{"formula": "Ag3Ta", "sg": "P4/mmm", "xc": "SCAN", "density of states within about 0.4 eV of the Fermi energy [states/eV per atom]": 0.528}
{"formula": "NaBH3(110) surface", "sg": "P-1", "case": "11.2 Å thin film", "xc": "TM", "valence band maximum below the vacuum level [eV]": 5.09}
{"formula": "MnFrBr3", "sg": "P6_3/mmc", "xc": "LDA+U", "remark": "not the ground state", "maximum local spin moment [Bohr magnetons]": 4.568}
{"formula": "AgRbH2Br4", "sg": "I222", "xc": "hybrid DFT (HSE06)", "calculated energy gap [eV]": 4.25}
{"formula": "Hg4CdSe3Te2(100) surface", "sg": "Imm2", "case": "4.5 Å thin film", "xc": "DFT (r2SCAN)", "electron affinity [eV]": 4.10}
{"formula": "ordered Cs0.2Rb0.8Br", "sg": "Immm", "case": "Ba atom occupying a Rb lattice site (site 2 of 2), substitution level 1/12", "xc": "hybrid DFT (HSE06)", "remark": "doubtful: it includes the strain energy of another functional's geometry", "substitution energy E_sub [eV]": 0.71}
{"formula": "SiSb4Te7", "sg": "P-3m1", "case": "P atom occupying a Te lattice site (site 4 of 4), substitution level 1/28", "xc": "DFT (LDA)", "calculated maximum gap around the Fermi energy [eV]": 0.250, "calculated energy gap between occupied and unoccupied states [eV]": 0.000}
{"formula": "Hf3Ta4C7", "sg": "Cm", "xc": "hybrid DFT (HSE06)", "density of states within about 0.4 eV of the Fermi energy [states/eV per atom]": 0.209}
{"formula": "MoReTiS3Se3", "sg": "Cm", "xc": "r2SCAN+D3(BJ)", "density of states within about 0.4 eV of the Fermi energy [states/eV per atom]": 0.168, "energy of mixing ΔE_mix (reference states: TiMo2S3Se3 and TiRe2S3Se3, both in space group Cm) [meV/atom]": -29.06}
{"formula": "PdPt3S8", "sg": "R-3m", "case": "nanosheet, number of layers: 2", "xc": "rev-vdW-DF2", "calculated lowest direct bandgap [eV]": 0.941}
{"formula": "Ba3Ir4Ge4", "sg": "I-42m", "xc": "DFT (r2SCAN)", "density of states within about 0.4 eV of the Fermi energy [states/eV per atom]": 0.508}
{"formula": "SnIrCe", "sg": "P-62m", "case": "Au atom occupying an Ir lattice site (next to 3 Ce and 6 Sn), substitution level 1/9", "xc": "DFT-PBEsol", "density of states within about 0.4 eV of the Fermi energy [states/eV per atom]": 2.716, "spin polarization near EF [%]": 31.47, "total spin moment per cell [Bohr magnetons]": 3.083, "maximum local spin moment [Bohr magnetons]": 0.408}